{"formula": "β-Ga2O3 (C2/m) with V on 1.67% of the Ga sites (6.3×10²⁰ cm⁻³)", "case": "periodic array of neutral dopants, site beside 6 O, at the undoped r2SCAN lattice, no spin-orbit coupling", "xc": "TASK on r2SCAN geometries", "remark": "not checked against measurements", "share of the conduction band edge on V [%]": 0.3, "spin splitting of the conduction band edge (minority minus majority) [eV]": 0.008}